trigonal Al2InP3 (P3m1), (11-20) surface plane, 8.0 Å slab / PBE / average nearest-neighbor distance ⟨dNN⟩: 2.385 Å / slab thickness between the outermost nuclei: 6.829 Å / minimum atomic pair distance r_min: 2.331 Å
monoclinic Ti2HfGeO8 (P2/m), nitrogen-on-oxygen substitution (next to 1 Ge and 2 Ti), 1 out of 16 / PBEsol / total magnetic moment per cell: 1 Bohr magnetons / largest local spin magnetic moment μ_spin: 0.691 Bohr magnetons
rhombohedral GaInS3 (R32), (10-10) surface plane, 7.4 Å slab / PBE+D4 / electron affinity (EA): 5.0 eV
trigonal Al3P2As (P3m1), (11-20) surface plane, 9.8 Å slab / HSE06@PBE / electron affinity (EA): 4.4 eV